Within r2SCAN on HSE06 geometries, Be on B's site next to C on N's site in h-BN (space group P63/mmc) (at the measured lattice, charge +1, spin 1/2, about Cs symmetry, nucleus: B with 3 N at 1.44 to 1.46 Å, 1.46 Å from the atom with the most spin, mean of 2 alike, the lower in isotropic coupling's size of 2 such) (remark: in a test radical the isotropic part was over 25% off the all-electron value) is found to have an isotropic ¹¹B hyperfine coupling a of -11.7 MHz and an axial ¹¹B hyperfine coupling b (A∥ = a + 2b) of 2.82 MHz.